DFT results

## tetragonal ordered Ba0.5Sr0.5CdSi0.75Ge0.25 (I4mm, No. 107), at the lattice parameters of Ba2Sr2Mg4Si3Ge
GAM results
density of states within about 0.4 eV of the Fermi level: 0.207 states/eV per atom